Computed values

With r2SCAN+rVV10, we obtain for orthorhombic TlK<sub>2</sub>Te<sub>2</sub> in Ibam a 450 nm reflectance of 25 %, a 550 nm reflectance of 20 %, a 633 nm reflectance of 27 % and a 650 nm reflectance of 26 %. With r2SCAN+rVV10, we obtain for monoclinic Y<sub>4</sub>SbTe<sub>2</sub>Se in P2/m a 450 nm reflectance of 25 %, a 550 nm reflectance of 22 %, a 633 nm reflectance of 23 % and a 650 nm reflectance of 25 %. With DFT (r2SCAN), we obtain for monoclinic SnPt<sub>2</sub>Pd<sub>4</sub> in C2/m a 450 nm reflectance of 60 %, a 550 nm reflectance of 66 %, a 633 nm reflectance of 68 % and a 650 nm reflectance of 68 %. With DFT (r2SCAN), we obtain for monoclinic AlZn<sub>6</sub>Ag<sub>5</sub> in C2/m a 450 nm reflectance of 76 %, a 550 nm reflectance of 76 %, a 633 nm reflectance of 76 % and a 650 nm reflectance of 77 %. With DFT (r2SCAN), we obtain for monoclinic Sc<sub>4</sub>ZnSe<sub>2</sub>S in P2/m a 450 nm reflectance of 35 %, a 550 nm reflectance of 41 %, a 633 nm reflectance of 44 % and a 650 nm reflectance of 46 %. With DFT (r2SCAN), we obtain for LiMgPdSn-type GaCoFeMn a 450 nm reflectance of 48 %, a 550 nm reflectance of 58 %, a 633 nm reflectance of 54 % and a 650 nm reflectance of 54 %. With DFT (r2SCAN), we obtain for tetragonal Cu<sub>2</sub>LaAs<sub>2</sub> in P4/nmm a 450 nm reflectance of 54 %, a 550 nm reflectance of 51 %, a 633 nm reflectance of 50 % and a 650 nm reflectance of 50 %. With DFT (r2SCAN), we obtain for La2AgAuGe2 in P-6m2 a 450 nm reflectance of 43 %, a 550 nm reflectance of 43 %, a 633 nm reflectance of 47 % and a 650 nm reflectance of 49 %. With DFT (r2SCAN), we obtain for orthorhombic OsDyB<sub>4</sub> in Pbam a 450 nm reflectance of 42 %, a 550 nm reflectance of 39 %, a 633 nm reflectance of 39 % and a 650 nm reflectance of 38 %. With DFT (r2SCAN), we obtain for Y12Ni5Al in Immm a 450 nm reflectance of 51 %, a 550 nm reflectance of 54 %, a 633 nm reflectance of 54 % and a 650 nm reflectance of 55 %. With DFT (r2SCAN), we obtain for tetragonal Dy<sub>9</sub>Sb<sub>5</sub>O<sub>5</sub> in P4/n a 450 nm reflectance of 37 %, a 550 nm reflectance of 34 %, a 633 nm reflectance of 31 % and a 650 nm reflectance of 30 %. Calculations on cubic TiMn<sub>2</sub>Si in Fm-3m with DFT (r2SCAN) yield a 450 nm reflectance of 54 %, a 550 nm reflectance of 54 %, a 633 nm reflectance of 54 % and a 650 nm reflectance of 53 %. With DFT (r2SCAN), we obtain for Y3Rh2Pd in P4/mmm a 450 nm reflectance of 35 %, a 550 nm reflectance of 45 %, a 633 nm reflectance of 57 % and a 650 nm reflectance of 58 %. Calculations on tetragonal Nb<sub>4</sub>Ta<sub>5</sub>Hf in P4/mmm with DFT (r2SCAN) yield a 450 nm reflectance of 46 %, a 550 nm reflectance of 43 %, a 633 nm reflectance of 55 % and a 650 nm reflectance of 59 %. Calculations on monoclinic BiBaSb in P2<sub>1</sub>/m with r2SCAN+rVV10 yield a 450 nm reflectance of 47 %, a 550 nm reflectance of 49 %, a 633 nm reflectance of 47 % and a 650 nm reflectance of 46 %. With DFT (r2SCAN), we obtain for tetragonal Sn<sub>3</sub>InMg<sub>4</sub>Ba<sub>2</sub> in P-4m2 a 450 nm reflectance of 53 %, a 550 nm reflectance of 50 %, a 633 nm reflectance of 41 % and a 650 nm reflectance of 40 %.